First-principles data

## Hf4NiAuP2 (space group Pm, #6)
DFT (r2SCAN) results
formation energy per atom: -0.94 eV/atom

## KTl2SeF (space group P21/m)
r2SCAN+rVV10 results
formation energy per atom: -1.35 eV/atom

## Mg3Pt12Ge (space group P4/mmm)
DFT (r2SCAN) results
formation energy per atom: -0.54 eV/atom

## SrCdMn2Cl8 (space group P2/m, #10)
r2SCAN+U+rVV10 results
formation energy per atom: -1.82 eV/atom

## Tl3NdSm2S6 (space group C2/m)
r2SCAN+rVV10 results
formation energy per atom: -1.70 eV/atom

## SrGa2Sn2 (space group I4/mmm, #139)
DFT (r2SCAN) results
formation energy per atom: -0.31 eV/atom

## TiNi6Zn (space group P4/mmm, #123)
DFT (r2SCAN) results
formation energy per atom: -0.29 eV/atom

## Sr2PbV2O8 (space group R3m)
DFT (r2SCAN) results
formation energy per atom: -2.77 eV/atom

## RbErCdBr6 (space group P-31c, #163)
r2SCAN+rVV10 results
formation energy per atom: -1.73 eV/atom

## anticotunnite sodium sulphide
DFT (r2SCAN) results
formation energy per atom: -1.24 eV/atom
experiment: Na2S (Fm-3m): formation enthalpy -373.2 kJ/mol (298 K)

## La3In2Al4 (space group C2/m)
DFT (r2SCAN) results
formation energy per atom: -0.56 eV/atom

## Sc6FeP2 (space group Pmc21, #26)
DFT (r2SCAN) results
formation energy per atom: -0.76 eV/atom